An O atom (bonded to 3 Ga; 2.90 Å from the defect) at interstitial H (charge -1; as H on metal; nearest metals Ga at 1.5 Å, Ga at 2.5 Å, Ga at 2.8 Å, Ga at 3.0 Å and Ga at 3.1 Å) in non-crystalline Ga-Zn oxide of metal composition Ga:Zn = 2:1 was studied in r2SCAN (remark: such values missed their lab check; a learned potential made the glass; usually not the lowest form at this charge), where its ¹⁷O quadrupole coupling constant (C_Q) equals 5.41 MHz and its electric-field-gradient (EFG) asymmetry η equals 0.10.